{"compound": "aqueous Si(OSiH3)3–F + H2O reaction (Si–F cleavage assisted by H3PO4, cluster model of fluorinated SiO2)", "system": "associative pathway, 3 additional explicit waters, etchant concentration 1 mol/L", "method": "ωB97M-V/SMD//B3LYP-D4", "remark": "this method missed its lab check", "relative Gibbs energy of the adduct INT2 (25 °C, separated reactants as zero) [kJ/mol]": 56.8}
{"compound": "Zn-O bond cleavage in Zn(OH)(H2O)2-OZn(OH)(H2O)2 (a cluster model for In, Ga, Zn or Sn oxides such as IGZO or ITO) by H2PO4⁻ in aqueous solution", "system": "extra explicit waters: 3, etchant: 1 M, path: new group binds to the metal first", "method": "PBE0-D3(BJ)/SMD//B3LYP-D4", "remark": "this method missed its lab check; includes the metal's uptake of water; the metal may hold too few waters; forms with a further bridge, which can be much lower, were left out", "Gibbs free energy change at 25 °C from the separated reactants to the second intermediate, with the bond intact and a new non-water ligand on the metal center [kJ/mol]": -27.5, "Gibbs free energy of TS3 (Zn-O bond cleavage) relative to the separated reactants at 25 °C [kJ/mol]": -24.3, "Gibbs free energy of the product complex relative to the separated reactants at 25 °C [kJ/mol]": -35.4}